First-principles data

palmierite-type Sr<sub>3</sub>V<sub>2</sub>O<sub>8</sub>(01-12)/cubic Si(110) | r2SCAN+rVV10 | work of separation 1.36 J/m² | shortest distance across 1.75 Å | interface dipole -2.25 eV
Fm-3m Pt(100) on P4/mbm KAlF4(001) | r2SCAN+rVV10 (remark: this method failed a lab check: work of separation) | work of separation 0.242 J/m²